TS3 (InCl2(H2O)-NHIn(OH)2(H2O) + H3PO4, In–N cleavage path, InN cluster model, aq.), 3 further explicit waters, etchant at 1 mol/L, a path on which the metal first binds the new group; at this point: In-N breaks, In-O breaks and H transfer by ωB97M-V/SMD//B3LYP-D4 → Wiberg bond order (WBO) of the indium–nitrogen bond to the leaving group 0.12, IAO partial charge of the central In 1.30 e, IAO partial charge of the leaving nitrogen atom -1.01 e